According to r2SCAN+rVV10 with HSE06 band edges, a fluorine-on-tellurium substitution (F_Te) in SrCaTeSe (space group R3m) has a zero-phonon transition energy for hole capture by the q = 0 defect of 2.16 eV, a Franck–Condon relaxation energy on hole trapping by the 0 charge state of 0.70 eV, an average phonon energy ⟨ħω⟩ for hole trapping at a defect of charge 0 of 22 meV, a lower-bound Huang-Rhys factor for capture of a hole by the defect with charge 0 of 32.4, a classical energy barrier for hole capture by multiphonon emission at charge 0 of 0.76 eV and a luminescence peak if a centre of charge 0 captures a hole radiatively of 1.46 eV.

According to r²SCAN, LaPd2Ga3(0001) surface (space group P6/mmm) (top layer a half layer of Ga, then LaPd2) has a scalar surface stress ½ Tr f (positive if tensile) of 1.0 N/m.

According to r²SCAN, barium indium niobate(111) surface (space group Fm-3m) (top layer a half layer of In, then BaO3) has a surface relaxation Δz of the outer In atoms (relative to the slab center, outward positive) of -0.41 angstrom.

According to r2SCAN+rVV10 with HSE06 band edges, N vacancy in C9H10N4S2 (space group P-1) (site 2i at 0.39 0.29 0.87) has an unpaired-spin count for q = +1 of 0.00, an unpaired-spin count for q = 0 of 1 and an unpaired-spin count for q = -1 of 0.00.

According to r²SCAN, β-gallium sesquioxide(20-1) surface (space group C2/m) (top layer Ga, then O, from the bulk band edges) has a VBM depth below vacuum of 8.3 eV.

According to r²SCAN, Cr3Al(110) surface (space group Pm-3n) (top layer 2 Al, then 2 Cr) has a vacuum work function of 4.3 eV.

According to r2SCAN with HSE06 band edges, an oxygen-on-nitrogen substitution (O_N) in yttrium cyanamide (space group R-3c) has a transition level ε(1+/1-) measured from the VBM of 3.23 eV and a transition level ε(1+/1-) measured down from the CBM of 2.00 eV.

At the HSE06 level, a nitrogen interstitial (N_i) in Ba5Si2N6 (space group P212121) shows a transition level ε(2+/1+) measured from the VBM of 0.25 eV, a transition level ε(2+/1+) measured down from the CBM of 2.22 eV, a transition level ε(1+/0) measured from the VBM of 0.76 eV, a transition level ε(1+/0) measured down from the CBM of 1.71 eV, a transition level ε(0/1-) measured from the VBM of 1.65 eV and a transition level ε(0/1-) measured down from the CBM of 0.82 eV.

According to r2SCAN+rVV10, the (010) surface of SrGa2Se4 (space group Cccm) (ending in half a plane of Sr over Se) has a scalar surface stress ½ Tr f (positive if tensile) of -0.2 N/m.

At the r²SCAN level, the (001) surface of LiYbO2 (space group I41/amd) (ending in O over LiYb, from the bulk band edges) shows a VBM depth below vacuum of 3.6 eV.

According to r2SCAN with HSE06 band edges, F on O's site in delafossite CuRhO2 (space group R-3m) (remark: further charges may be stable) has a transition level ε(1+/1-) measured from the VBM of 1.36 eV and a transition level ε(1+/1-) measured down from the CBM of 0.89 eV.

According to r²SCAN, B on Si's site next to C on N's site in Si2N2O (space group Cmc21) (remark: B_Si–C_N(+2) has rearranged away from the named sites; the host may rearrange around B_Si–C_N(+2); B_Si–C_N can rearrange into a lower defect) has a metastable transition level ε(2+/1+) measured from the VBM of 0.32 eV.

According to r²SCAN, the (110) surface of AuCu3-type YIn3 (space group Pm-3m) (ending in half a plane of YIn over 2 In) has a surface relaxation Δz of the outer Y atoms (relative to the slab center, outward positive) of -0.21 angstrom and a surface relaxation Δz of the outer In atoms (relative to the slab center, outward positive) of 0.06 angstrom.

According to r²SCAN, zinc monoxide(11-20) surface (space group P63mc) (top layer ZnO, then ZnO) has a scalar surface stress ½ Tr f (positive if tensile) of -0.5 N/m.

According to r²SCAN, V4Co5Sb5(110) surface (space group I-4) (top layer Co, then VSb, from the bulk band edges) has a VBM depth below vacuum of 4.7 eV.

At the HSE06 level, a silicon monovacancy (V_Si) in 4H-carborundum (remark: v_Si(-4) may not be converged; v_Si can rearrange into a lower defect) shows a transition level ε(3-/4-) measured from the VBM of 3.11 eV and a transition level ε(3-/4-) measured down from the CBM of 0.03 eV.